DFT results

| formula | space group | case | method | remark | ²⁷Al principal hyperfine constant Aii (smallest in magnitude) [MHz] | intermediate-magnitude principal value of the ²⁷Al hyperfine tensor [MHz] | ²⁷Al principal hyperfine constant Aii (largest in magnitude) [MHz] |
|---|---|---|---|---|---|---|---|
| wurtzite AlN | P63mc | Li on Al's site next to Mg on Al's site, charge -1, spin 1, about Cs symmetry, nucleus: Al with 4 N at 1.87 to 1.91 Å, 5.0 Å from the atom with the most spin | HSE | the isotropic part lacks core polarization | -10.6 | -12.4 | -12.6 |